Crystal & Space group & Functional & E_mix (ref. RaCd2As2 and SrCd2As2, both P-3m1) [meV atom⁻¹] \\
\hline
RaSr2Cd6As6 & P-31m & PBEsol & 10.63 \\
Ra2SrCd6As6 & P-31m & HSE06 & 10.06 \\